Computed values

C at the 52.2° Σ75 (3 4̄ 0)/(2 1̄1 10) asymmetric GB in bcc Mo, energetically lowest configuration sampled, 5.37 solute atoms per square nanometre
functional: r²SCAN + Landauer transport
remark: this method missed its lab check on pure metals' clean boundaries
ΔγGB (specific resistance change from the clean GB): 0.229 fΩ m²
specific resistance (resistance × area): 1.17 fΩ m²
mean electron reflection probability for incidence from the (3 4̄ 0) grain: 58.3 %
mean electron reflection probability for incidence from the (2 1̄1 10) grain: 57.7 %
Landauer G/A: 0.4945 ×10¹⁵ S/m²